DFT results

crystal, symmetry, case, method, remark, result
O4 Si1 Zr1, I41/amd, "Cl_i migration, path: the lowest for long-range travel along one line, charge +1", PBEsol, not checked against measurements, migration barrier 0.33 eV
amorphous In2O3, -, "O atom (of a hydroxyl; neighbours In at 2.15 Å (which has 6 O), In at 2.25 Å (6 O), In at 2.27 Å (6 O); H at 0.992 Å; 0.99 Å from the defect) at interstitial H (charge +1; as a hydroxyl; nearest metals In at 2.6 Å, In at 2.6 Å, In at 2.6 Å, In at 2.7 Å and In at 2.8 Å)", LAK ΔSCF on r2SCAN geometries, "a learned potential made the glass; without the cell's charged background, about 0.2 eV higher per unit of positive charge", O 1s XPS binding energy shift vs. the mean over O atoms in the defect-free film 2.08 eV
gaseous Nb(SiMe3)Cl4, -, name: tetrachloro(trimethylsilyl)niobium, ωB97X-D3(BJ), -, Nb Hirshfeld charge 0.61 e; q_Hirshfeld(SiMe3) 0.03 e; lowest Hirshfeld (stockholder) charge at any one chlorine centre -0.16 e; most positive chlorine Hirshfeld atomic charge -0.15 e
"OH/H-terminated Ge(100)-(2×1) (one of each per dimer, all OH on the same side of the dimer row)", -, "O atom (in HO4Ru; bonded to H and Ru; accepting an H bond from O) of reacted RuO4 (turned into HO4Ru (with H from the slab, on Ge)), adsorbate coverage of 0.78 per nm²", r2SCAN ΔSCF on r2SCAN+rVV10 geometries, "its lab check passed, but had no case like this; other products may be lower", "O 1s BE (vs. E_vac of the adsorbate-free surface, one-point calibration to experiment) 535.88 eV"
a-InZnO (In:Zn = 2:1), -, "Zn atom (neighbours O at 1.90, 1.90 and 1.96 Å; nearest metal Zn at 2.95 Å; 2.38 Å from the defect) at an O vacancy (charge +2; the missing O was bonded to 2 In and 1 Zn; nearest metals In at 2.1 Å, Zn at 2.4 Å, In at 3.0 Å, Zn at 3.0 Å and In at 3.2 Å)", r2SCAN, "not checked against measurements; a learned potential made the glass; includes a lasting rearrangement of the glass; without the cell's charged background, about 0.2 eV higher per unit of positive charge; with the core hole its sign may differ", "initial-state ΔBE(Zn 1s) vs. the Zn mean in the defect-free film 0.73 eV; Zn 1s binding energy shift without final-state effects, relative to the same atom in the absence of the defect 0.82 eV"
a-InGaO (In:Ga = 1:1), -, "H atom (of a hydroxyl; nearest O at 0.990 and 1.66 Å; its O has Ga at 1.98 Å (which has 5 O), In at 2.03 Å (4 O)) at interstitial H (charge +1; as a hydroxyl; nearest metals In at 2.4 Å, Ga at 2.4 Å, Ga at 2.5 Å, In at 2.6 Å and In at 3.8 Å)", HSE06 on r2SCAN geometries, "such values missed their lab check, which had only other elements; a learned potential made the glass", ²H quadrupole coupling constant C_Q 0.211 MHz; asymmetry parameter η of the electric field gradient tensor 0.08
a-GaZnO (Ga:Zn = 1:5), -, "O atom (bonded to 4 Zn at 1.91 to 2.07 Å), defect-free, melt-quenched sample 4", r2SCAN with semicore states, such values missed their lab check; a learned potential made the glass, C_Q (e²qQ/h) of ¹⁷O -2.13 MHz
a-GaZnO (Ga:Zn = 1:1), -, "O atom (bonded to 2 Ga; 3.99 Å from the defect) at an O vacancy holding one H (charge -1; as H on metal; the missing O was bonded to 2 Ga and 1 Zn; nearest metals Zn at 1.7 Å, Ga at 1.7 Å, Ga at 2.1 Å, Zn at 3.4 Å and Ga at 3.5 Å)", r2SCAN, such values missed their lab check; a learned potential made the glass; metals trap two of the electrons, C_Q (e²qQ/h) of ¹⁷O -6.03 MHz; asymmetry parameter η of the electric field gradient tensor 0.38
β-Ga2O3, C2/m, "vanadium (V, which isn't a vacancy) on Ga's site, on the Ga site with 6 O neighbours at a mean 2.00 Å, net spin 1 μB at charge +1 and 2 μB at charge 0", r2SCAN, the host also self-traps holes; such energies were too low in their lab check, "vertical optical emission energy, defect to valence band, charge 0 before capture 1.00 eV; vertical optical ionization energy, hole to the valence band, initial charge state +1 2.78 eV"
vitreous Zr2Al2O7, -, "reaction Zr-O + H2 → Zr-H + H-O of one molecule with one Zr-O bond, for cleavage of one 2.23 Å bond selected for a low transition-state energy, where the attacked Zr has 7 O neighbors and the departing O has 3 Zr neighbors, with angles of 87° and 146° to the bond at that O", r2SCAN on r2SCAN+rVV10 geometries, not checked against measurements; a learned potential made the glass; other bonds change too; the search is unsure in glasses with a metal, pre-reactive complex energy relative to the separated reactants (free molecule and empty glass) 0.75 eV
amorphous 1:4:1 indium-gallium-zinc oxide, -, "Ga atom (bonded to 4 O; 3.72 Å from the defect) at an O vacancy (charge 0; the missing O was bonded to 1 In, 2 Ga and 1 Zn; nearest metals Ga at 1.5 Å, Zn at 1.8 Å, In at 2.3 Å, Ga at 2.8 Å and Zn at 3.1 Å)", r2SCAN, such values missed their lab check; a learned potential made the glass, ⁷¹Ga quadrupolar coupling constant C_Q 5.1 MHz; asymmetry parameter η of the electric field gradient tensor 0.73
(0001)-oriented α-Al2O3 with a hydroxylated surface (15.3 bridging OH sites/nm²), -, "band of the bend of OH bonded to two Al (the 2nd highest in wavenumber of 3 such; 3 modes per cell) at the reacting site after the step Ru(chd)(CO)3 → Ru(chd)(CO)2* + CO (chd = 1,3-cyclohexadiene), in-plane cell area of 1.4 nm²", rev-vdW-DF2, "not checked against measurements; the product may have lower forms; less sure, as it couples to atoms that were held", "integrated IR absorption intensity per cell, polarised along the surface normal 34 km/mol"
β-Si3N4(0001) surface with 6.0 NH2 and 6.0 NH groups per nm², -, "Co atom (in a molecule with no bond to the surface; bonded to 5 C and Co; one of 2 alike) of intact adsorbed dicobalt hexacarbonyl tert-butylacetylene, adsorbate coverage of 0.67 per nm²", HSE06 ΔSCF on r2SCAN+rVV10 geometries, "not checked against measurements; less sure, as electrons probably drifted into a level that the hole pulls down; less sure for a transition metal in a compound", core-level Co 2p3/2 binding-energy shift (relative to Co bonded to 5 C and Co in gaseous CCTBA) -0.98 eV
rutile GeO2, P42/mnm, "substitutional Zn on the Ge site (Zn_Ge), charge -1, spin 1/2, about D2h symmetry, nucleus: Ge with 6 O at 1.87 to 1.91 Å, 5.74 Å from the atom with the most spin, mean of 2 alike", PBEsol on HSE06 geometries, not a gapped ground state in this method; the isotropic part lacks core polarization, isotropic ⁷³Ge hyperfine constant 0.61 MHz; ⁷³Ge axial hyperfine parameter b (defined by A∥ = a + 2b) -0.01 MHz
reaction AlH(EtCp)* → Al(EtCp)* + H* on Al-terminated NiAl(100), -, -, harmonic transition-state theory on RPBE//rev-vdW-DF2, "an adsorbate's ring lies on the surface, and has nearly left its metal", "decadic logarithm of the forward rate coefficient in s⁻¹ at 200 °C 7.4; decadic logarithm of the forward rate coefficient in s⁻¹ at 300 °C 8.4; decadic logarithm of the forward rate coefficient in s⁻¹ at 400 °C 9.2; log10 kb (s⁻¹ per site, unit coverages) at 300 °C 7.9"
uncovered Ir(111) surface, -, "reaction Hf(NMe2)4 → Hf(NMe2)3* + NMe2* (dissociative adsorption), A = 1.02 nm² per surface cell", rev-vdW-DF2//r2SCAN+rVV10, r2SCAN+rVV10 missed its lab check on barriers; a higher saddle may lie on the way; crowded by its periodic images; the saddle covers only a later part of the step; the saddle covers only part of the step, barrier for the reverse reaction 0.18 eV
HfO2 on Si(110) with an interfacial SiO2 layer, -, O atom (bonded to 2 Si at 1.68 to 1.75 Å and 1 Hf at 2.20 Å; 4.4 Å from the defect's centre; 1.9 Å into the amorphous SiO2 from the SiO2/HfO2 interface nearest the channel's upper face) at an O vacancy (charge +2; 0.6 Å into the amorphous SiO2 from the SiO2/HfO2 interface nearest the channel's upper face) in a stack, r2SCAN ΔSCF on HSE06 geometries, atoms' shifts narrowly missed their lab check; one small model of the interface; includes a wider rearrangement of the stack; a final state kept from drawing electrons into an empty level, O 1s BE shift vs. the mean BE inside defect-free a-SiO2 on the channel's top surface 1.72 eV
"hydroxylated α-cristobalite SiO2(101) (single silanols, 4.9 OH/nm²)", -, "band of the antisymmetric C-H stretch of CH2 bonded to C and N (one mode per cell) at the reacting site after the step O-H* + Hf(NEt2)4 → O-Hf(NEt2)3* + HNEt2, in-plane cell area of 1.6 nm²", rev-vdW-DF2, not checked against measurements; the product may have lower forms, "integrated IR absorption intensity per cell, polarised along the surface normal 0.0 km/mol"
zinc-blende SiGe, F-43m, "vacancy-vacancy pair (V_Ge–V_Ge), ordered compound, not a random alloy, M_tot(q = 0) = 0 μB, M_tot(q = -1) = 1 μB", DD-r2SCAN, "the same atoms are lower as another defect; the spin is unsure; may be a broken-symmetry spin state; from an extrapolated curve; such barriers missed their lab check, and real ones can be far lower", "classical hole trapping barrier from configuration-coordinate potential energy curves, defect charge -1 before capture 0.20 eV"
wurtzite Al0.75Sc0.25N with Hf on 2.08% of the cation sites and C on 2.08% of the anion sites, -, "fully relaxed, single Al35Sc12HfCN47 SQS", HSE06 on r2SCAN+rVV10 geometries, this method missed its lab check, calculated band gap Eg (counting any defect levels) 3.92 eV
monoclinic HfO2, -, "Mg-Ta pair (Mg_Hf–Ta_Hf), charge -2, spin 1/2, about C1 symmetry, nucleus: O with 3 Hf at 2.11 to 2.26 Å and 1 Ta at 2.21 Å, 2.21 Å from the atom with the most spin", HSE06, "the sign means little, as η is near 1", ¹⁷O quadrupolar coupling constant CQ 1.03 MHz; ηQ 0.95
reaction AlH2(acac)* → AlH(acac)* + H* on Al-terminated Ni2Al3(10-11), -, acac: acetylacetonate, harmonic transition-state theory on rev-vdW-DF2, this method missed its lab check on barriers; a bond is so stretched that an adsorbate may be little more than its pieces, decadic logarithm of the forward rate coefficient in s⁻¹ at 200 °C 9.2; decadic logarithm of the forward rate coefficient in s⁻¹ at 300 °C 9.9; decadic logarithm of the forward rate coefficient in s⁻¹ at 400 °C 10.4
amorphous InGaZnO4 of low density (4.75 g/cm³), -, "O atom (neighbours Zn at 1.86 Å (which has 3 O), Ga at 1.93 Å (4 O), Ga at 1.98 Å (5 O); 3.73 Å from the defect) at an O vacancy (charge +2; the missing O was bonded to 2 In and 1 Zn; nearest metals In at 2.5 Å, Zn at 2.6 Å, In at 2.7 Å, Ga at 3.3 Å and Ga at 3.6 Å), 1 eV broadening, energy scale calibrated to ZnO's measured peak", r2SCAN with half a core hole, not checked against measurements; a learned potential made the glass; the structure isn't a minimum in HSE06; includes a lasting rearrangement of the glass, "σ_peak (O K-edge absorption, 1st of 3 peaks) 1.82 Mb; O K-edge absorption cross section at the 2nd of 3 peaks 0.59 Mb; O K-edge NEXAFS cross section at the 3rd of 3 maxima 0.54 Mb"
reaction 1/2 [Cu(iPr-amd)]2(g) + 2 Al(CH3)3(g) → CuAl(s) + Al(iPr-amd)(CH3)2(g) + 4 CH3(g), -, "iPr-amd: N,N'-diisopropylacetamidinate", ωB97M(2) with measured sublimation enthalpies and rev-vdW-DF2's formation energy of the solid, the same calculation in ωB97M-V missed its lab check, heat of reaction at 298 K (ΔH) 4.90 eV